Computed values

Within r²SCAN+rVV10, the Ni6SiS2 (100) surface (space group I4mm) (5.2 Å film) is found to have an average DOS within approximately ±0.2 eV of the Fermi level of 0.823 states/eV per atom.

Rh3Co3Ru2 (space group P2/m) was studied in BEEF-vdW (remark: doubtful: it includes the strain energy of another functional's geometry), where its formation energy per atom equals 0.14 eV/atom.

Within LDA, the Mg2ScSn3 (100) surface (space group Cmmm) (9.0 Å film) (remark: doubtful: it includes the strain energy of another functional's geometry) is found to have a surface energy γ of 0.83 J m-2.

Within PBEsol, SrCo2O3 (space group Cmmm) (remark: doubtful: it relaxed to a cell whose proportions differ from the given one's by over 8%) is found to have a total magnetic moment per atom of 0.51 μB per atom.